{"formula": "Sr4Sb4Bi3P", "sg": "#107", "xc": "MACE-MPA-0 (machine-learned potential)", "remark": "doubtful: the cell and its end members may not have kept one structure", "energy of mixing from SrSbP and SrSbBi in the P4/nmm structure [meV/atom]": 28.31}